Simulation summary

According to PBE, Ti2SiGe in Pmmm has a mean density of states in a window of roughly ±0.4 eV centred on E_F of 0.663 states/eV per atom.
According to PBE, HfTi3Si8 in C222 has a mean density of states in a window of roughly ±0.4 eV centred on E_F of 0.332 states/eV per atom.